First-principles data

Within GGA-PBEsol, Pt2 Se4 Te2 W1 in C2/m (remark: doubtful: it includes the strain energy of another functional's geometry) is found to have a formation energy of -0.1 eV/atom.

Cu1 Ni2 Pt2 Ru3 in Fmmm (-1% biaxial strain in the (001) plane) was studied in PET-MAD-S 1.6 (machine-learned potential), where its total energy per atom referenced to zero strain equals 2.696 meV per atom and its mean in-plane stress (negative in compression) equals -3.429 GPa.

Ca2 Ge1 I6 in R-3m was studied in PET-OMAD-S+D3(BJ) (machine-learned potential), where its elastic stiffness constant C44 equals 9.12 GPa and its Hill-averaged Poisson ratio equals 0.276.

Within AM05, ordered Hf0.75Ti0.25N in Pmmm is found to have a DOS within ~0.2 eV of E_F of 0.337 states/eV per atom.